Relaxed structures from a DFT study of W(CO)6 adsorbed on amorphous HfO2 with 6.7 F per nm²

They can include metastable forms and reference structures, such as a clean host or a free molecule. Learned potentials proposed many of the starting structures, and made any amorphous part.

A slab (C6F8H6Hf28O61W), relaxed in r2SCAN+rVV10 with the first 49 atoms held:
110
Lattice="11.0452 0 0 -0.3012 10.8186 0 0 0 34" pbc="T T F"
H 3.936 6.808 5
O 4.146 7.473 5.655
H 0.503 1.544 6.021
H 2.618 3.776 6.006
O 1.034 0.885 6.479
O 1.971 3.436 6.627
H 6.892 8.544 6.691
O 1.544 9.102 6.869
O 9.528 8.735 7.066
Hf 3.057 7.979 7.209
H 4.377 10.627 7.22
O 2.018 6.307 7.3
O 4.565 9.685 7.311
O 6.901 8.257 7.61
Hf -0.088 9.996 7.559
O 10.165 4.413 7.75
Hf 2.333 1.742 7.914
O 4.261 1.958 7.916
Hf 1.026 4.792 7.981
H 6.879 6.044 7.958
O 9.872 0.572 8.287
O 6.962 5.309 8.578
O 7.571 2.533 8.751
Hf 8.725 8.243 8.782
O 1.72 0.124 8.932
Hf 5.617 9.168 9.042
O 1.548 3.061 9.13
Hf 8.717 4.309 9.109
O 3.958 7.954 9.117
Hf 5.618 2.347 9.356
O 9.403 6.454 9.389
O 10.53 9.066 9.431
O 5.564 0.263 9.567
Hf 8.797 1.012 9.78
O 7.66 9.826 9.836
O 0.983 5.385 9.872
O 5.046 4.194 9.951
O 6.887 7.56 9.973
O 9.74 2.813 10.215
Hf 6.206 5.764 10.69
O 1.466 8.172 10.661
Hf 0.733 10.249 10.7
Hf -0.152 6.857 10.828
Hf 0.517 3.438 10.92
O 7.726 4.499 10.956
O 4.279 2.079 11.061
O 6.846 1.814 11.203
Hf 3.387 7.977 11.179
O 5.192 9.052 11.168
O 9.953 0.186 11.264
O 0.983 1.502 11.351
O 4.183 6.147 11.362
O 10.294 5.046 11.609
O 2.784 10.201 11.586
Hf 5.149 0.309 11.655
Hf 7.39 8.711 11.735
Hf 4.028 3.965 11.796
O 9.414 8.125 11.805
O 2.044 4.124 12.189
O 6.877 6.835 12.376
O 6.683 10.449 12.519
Hf 7.379 3.162 12.627
O 5.767 4.375 12.65
O 0.425 9.904 12.724
O 0.399 6.863 12.931
Hf 10.742 1.074 12.994
O -0.043 3.156 13.247
O 2.967 8.104 13.232
O 8.809 1.786 13.326
O 3.778 2.781 13.543
O 4.442 0.165 13.577
Hf 10.286 5.136 13.592
O 8.299 4.739 13.753
Hf 10.135 8.613 13.757
Hf 2.226 10.125 13.756
O 7.889 8.676 13.895
O 1.54 1.201 14.028
O 6.432 1.868 14.118
Hf 1.9 3.337 14.13
Hf 7.843 0.18 14.188
Hf 7.493 6.61 14.236
O 9.559 10.516 14.349
O 3.293 5.229 14.426
Hf 1.896 6.872 14.4
O 9.486 6.826 14.616
F 5.457 7.121 14.642
O 0.828 5.04 14.848
Hf 4.599 1.682 14.925
O 0.95 8.629 14.862
F 3.316 0.005 15.643
F 5.19 3.655 15.704
Hf 4.628 5.603 15.806
F 2.832 2.688 15.877
F 6.776 5.635 15.925
F 6.566 10.673 15.861
F 3.152 7.16 16.062
O 5.04 1.404 17.244
O 5.676 7.841 17.28
F 4.173 5.335 17.638
O 1.371 9.337 17.867
C 4.852 0.542 17.999
C 5.138 8.578 17.974
C 2.39 9.517 18.338
W 4.211 9.85 19.261
C 6.001 10.183 20.197
C 3.832 8.226 20.495
C 3.587 0.299 20.595
O 7.004 10.372 20.71
O 3.626 7.328 21.163
O 3.083 1.005 21.335

A slab (C6F8H6Hf28O61W), relaxed in r2SCAN+rVV10 with the first 49 atoms held:
110
Lattice="11.0452 0 0 -0.3012 10.8186 0 0 0 34" pbc="T T F"
H 3.936 6.808 5
O 4.146 7.473 5.655
H 0.503 1.544 6.021
H 2.618 3.776 6.006
O 1.034 0.885 6.479
O 1.971 3.436 6.627
H 6.892 8.544 6.691
O 1.544 9.102 6.869
O 9.528 8.735 7.066
Hf 3.057 7.979 7.209
H 4.377 10.627 7.22
O 2.018 6.307 7.3
O 4.565 9.685 7.311
O 6.901 8.257 7.61
Hf -0.088 9.996 7.559
O 10.165 4.413 7.75
Hf 2.333 1.742 7.914
O 4.261 1.958 7.916
Hf 1.026 4.792 7.981
H 6.879 6.044 7.958
O 9.872 0.572 8.287
O 6.962 5.309 8.578
O 7.571 2.533 8.751
Hf 8.725 8.243 8.782
O 1.72 0.124 8.932
Hf 5.617 9.168 9.042
O 1.548 3.061 9.13
Hf 8.717 4.309 9.109
O 3.958 7.954 9.117
Hf 5.618 2.347 9.356
O 9.403 6.454 9.389
O 10.53 9.066 9.431
O 5.564 0.263 9.567
Hf 8.797 1.012 9.78
O 7.66 9.826 9.836
O 0.983 5.385 9.872
O 5.046 4.194 9.951
O 6.887 7.56 9.973
O 9.74 2.813 10.215
Hf 6.206 5.764 10.69
O 1.466 8.172 10.661
Hf 0.733 10.249 10.7
Hf -0.152 6.857 10.828
Hf 0.517 3.438 10.92
O 7.726 4.499 10.956
O 4.279 2.079 11.061
O 6.846 1.814 11.203
Hf 3.387 7.977 11.179
O 5.192 9.052 11.168
O 9.958 0.184 11.263
O 0.988 1.502 11.349
O 4.183 6.147 11.357
O 10.297 5.049 11.621
O 2.787 10.202 11.587
Hf 5.146 0.305 11.653
Hf 7.388 8.713 11.733
Hf 4.026 3.968 11.793
O 9.415 8.121 11.803
O 2.044 4.124 12.177
O 6.848 6.848 12.39
O 6.679 10.443 12.516
Hf 7.375 3.162 12.626
O 5.764 4.372 12.652
O 0.435 9.905 12.725
O 0.395 6.866 12.937
Hf 10.752 1.079 12.991
O -0.036 3.159 13.238
O 2.973 8.107 13.233
O 8.817 1.794 13.314
O 3.773 2.769 13.524
O 4.45 0.152 13.579
Hf 10.281 5.126 13.606
O 8.282 4.764 13.729
Hf 10.144 8.615 13.754
Hf 2.231 10.128 13.766
O 7.91 8.684 13.886
O 1.545 1.207 14.032
O 6.444 1.841 14.141
Hf 1.902 3.342 14.116
Hf 7.867 0.182 14.178
Hf 7.505 6.63 14.241
O 9.581 10.525 14.345
O 3.306 5.236 14.357
Hf 1.895 6.875 14.396
O 9.492 6.827 14.629
F 5.491 7.195 14.742
O 0.847 5.046 14.842
Hf 4.581 1.678 14.915
O 0.961 8.637 14.867
F 3.33 0.059 15.649
F 5.234 3.674 15.609
Hf 4.629 5.596 15.75
F 2.861 2.734 15.871
F 6.793 5.659 15.946
F 6.771 10.663 15.927
O 9.493 3.401 16.019
F 3.158 7.108 16.062
C 8.907 3.057 16.942
O 5.317 1.556 17.172
F 4.26 5.276 17.589
C 6.289 1.912 17.697
O 8.792 10.319 18.227
C 8.685 0.553 18.382
W 7.963 2.461 18.652
C 7.272 4.386 18.893
O 6.922 5.461 19.032
C 9.684 2.948 19.694
O 10.628 3.205 20.277
C 7.092 1.919 20.435
O 6.611 1.625 21.426

A slab (C6F8H6Hf28O61W), relaxed in r2SCAN+rVV10 with the first 49 atoms held:
110
Lattice="11.0452 0 0 -0.3012 10.8186 0 0 0 34" pbc="T T F"
H 3.936 6.808 5
O 4.146 7.473 5.655
H 0.503 1.544 6.021
H 2.618 3.776 6.006
O 1.034 0.885 6.479
O 1.971 3.436 6.627
H 6.892 8.544 6.691
O 1.544 9.102 6.869
O 9.528 8.735 7.066
Hf 3.057 7.979 7.209
H 4.377 10.627 7.22
O 2.018 6.307 7.3
O 4.565 9.685 7.311
O 6.901 8.257 7.61
Hf -0.088 9.996 7.559
O 10.165 4.413 7.75
Hf 2.333 1.742 7.914
O 4.261 1.958 7.916
Hf 1.026 4.792 7.981
H 6.879 6.044 7.958
O 9.872 0.572 8.287
O 6.962 5.309 8.578
O 7.571 2.533 8.751
Hf 8.725 8.243 8.782
O 1.72 0.124 8.932
Hf 5.617 9.168 9.042
O 1.548 3.061 9.13
Hf 8.717 4.309 9.109
O 3.958 7.954 9.117
Hf 5.618 2.347 9.356
O 9.403 6.454 9.389
O 10.53 9.066 9.431
O 5.564 0.263 9.567
Hf 8.797 1.012 9.78
O 7.66 9.826 9.836
O 0.983 5.385 9.872
O 5.046 4.194 9.951
O 6.887 7.56 9.973
O 9.74 2.813 10.215
Hf 6.206 5.764 10.69
O 1.466 8.172 10.661
Hf 0.733 10.249 10.7
Hf -0.152 6.857 10.828
Hf 0.517 3.438 10.92
O 7.726 4.499 10.956
O 4.279 2.079 11.061
O 6.846 1.814 11.203
Hf 3.387 7.977 11.179
O 5.192 9.052 11.168
O 9.957 0.184 11.264
O 0.987 1.502 11.349
O 4.183 6.147 11.357
O 10.3 5.049 11.624
O 2.787 10.203 11.586
Hf 5.144 0.305 11.652
Hf 7.389 8.712 11.732
Hf 4.027 3.968 11.793
O 9.416 8.121 11.803
O 2.045 4.122 12.177
O 6.845 6.85 12.39
O 6.681 10.445 12.511
Hf 7.377 3.162 12.625
O 5.765 4.372 12.652
O 0.435 9.905 12.726
O 0.395 6.866 12.939
Hf 10.752 1.079 12.992
O -0.033 3.158 13.24
O 2.975 8.108 13.233
O 8.818 1.796 13.316
O 3.776 2.768 13.525
O 4.451 0.153 13.578
Hf 10.282 5.125 13.611
O 8.28 4.77 13.721
Hf 10.145 8.614 13.755
Hf 2.231 10.128 13.767
O 7.912 8.684 13.883
O 1.546 1.206 14.034
O 6.447 1.842 14.142
Hf 1.905 3.342 14.117
Hf 7.863 0.178 14.173
Hf 7.505 6.63 14.24
O 9.579 10.525 14.347
O 3.31 5.236 14.358
Hf 1.898 6.875 14.396
O 9.493 6.827 14.631
F 5.493 7.194 14.744
O 0.853 5.047 14.84
Hf 4.585 1.677 14.917
O 0.964 8.637 14.867
F 5.235 3.672 15.615
F 3.334 0.06 15.651
Hf 4.632 5.596 15.752
F 2.864 2.732 15.872
F 6.797 5.658 15.947
F 6.725 10.63 15.897
O 9.519 3.51 15.978
F 3.159 7.106 16.063
C 8.951 3.095 16.884
O 5.355 1.554 17.171
F 4.273 5.285 17.594
C 6.355 1.872 17.667
O 8.939 10.292 17.942
C 8.814 0.505 18.172
W 8.068 2.379 18.578
C 7.342 4.272 18.94
O 6.962 5.328 19.133
C 9.822 2.833 19.579
O 10.786 3.068 20.137
C 7.289 1.71 20.361
O 6.867 1.341 21.354

A slab (C6F8H6Hf28O61W), relaxed in r2SCAN+rVV10 with the first 49 atoms held:
110
Lattice="11.0452 0 0 -0.3012 10.8186 0 0 0 34" pbc="T T F"
H 3.936 6.808 5
O 4.146 7.473 5.655
H 0.503 1.544 6.021
H 2.618 3.776 6.006
O 1.034 0.885 6.479
O 1.971 3.436 6.627
H 6.892 8.544 6.691
O 1.544 9.102 6.869
O 9.528 8.735 7.066
Hf 3.057 7.979 7.209
H 4.377 10.627 7.22
O 2.018 6.307 7.3
O 4.565 9.685 7.311
O 6.901 8.257 7.61
Hf -0.088 9.996 7.559
O 10.165 4.413 7.75
Hf 2.333 1.742 7.914
O 4.261 1.958 7.916
Hf 1.026 4.792 7.981
H 6.879 6.044 7.958
O 9.872 0.572 8.287
O 6.962 5.309 8.578
O 7.571 2.533 8.751
Hf 8.725 8.243 8.782
O 1.72 0.124 8.932
Hf 5.617 9.168 9.042
O 1.548 3.061 9.13
Hf 8.717 4.309 9.109
O 3.958 7.954 9.117
Hf 5.618 2.347 9.356
O 9.403 6.454 9.389
O 10.53 9.066 9.431
O 5.564 0.263 9.567
Hf 8.797 1.012 9.78
O 7.66 9.826 9.836
O 0.983 5.385 9.872
O 5.046 4.194 9.951
O 6.887 7.56 9.973
O 9.74 2.813 10.215
Hf 6.206 5.764 10.69
O 1.466 8.172 10.661
Hf 0.733 10.249 10.7
Hf -0.152 6.857 10.828
Hf 0.517 3.438 10.92
O 7.726 4.499 10.956
O 4.279 2.079 11.061
O 6.846 1.814 11.203
Hf 3.387 7.977 11.179
O 5.192 9.052 11.168
O 9.939 0.184 11.272
O 0.976 1.489 11.341
O 4.182 6.145 11.362
O 10.29 5.048 11.602
O 2.772 10.194 11.587
Hf 5.159 0.32 11.651
Hf 7.391 8.705 11.742
Hf 4.034 3.96 11.814
O 9.405 8.12 11.818
O 2.053 4.096 12.193
O 6.861 6.835 12.391
O 6.702 10.459 12.511
Hf 7.387 3.176 12.611
O 5.772 4.391 12.663
O 0.412 9.888 12.729
O 0.401 6.858 12.93
Hf 10.735 1.065 12.989
O -0.039 3.146 13.201
O 2.973 8.086 13.233
O 8.801 1.783 13.343
O 3.785 2.73 13.547
O 4.45 0.115 13.56
Hf 10.296 5.128 13.585
O 8.309 4.733 13.754
Hf 10.123 8.612 13.773
Hf 2.227 10.108 13.752
O 7.865 8.673 13.91
O 1.547 1.167 14.008
O 6.408 1.9 13.997
Hf 1.898 3.295 14.138
Hf 7.797 0.219 14.181
Hf 7.494 6.602 14.246
O 3.312 5.162 14.387
Hf 1.907 6.852 14.401
O 9.527 10.522 14.355
O 9.485 6.814 14.606
O 0.847 5.032 14.828
F 5.479 7.123 14.771
Hf 4.627 1.619 14.911
O 0.953 8.61 14.873
F 3.35 0.03 15.65
F 6.514 0.126 15.752
F 5.218 3.52 15.789
Hf 4.638 5.498 15.78
F 2.866 2.639 15.878
F 6.781 5.556 15.914
O 10.908 2.481 15.997
F 3.175 7.058 16.051
O 8.875 8.897 16.837
C 10.582 1.79 16.857
C 9.186 9.855 17.387
F 4.23 5.287 17.619
O 7.068 1.862 18.201
C 8.121 1.432 18.305
W 10.025 0.684 18.459
C 0.601 10.759 18.541
O 1.662 10.349 18.572
C 10.566 2.275 19.644
C 9.206 10.487 20.174
O 10.862 3.152 20.31
O 8.919 9.941 21.132
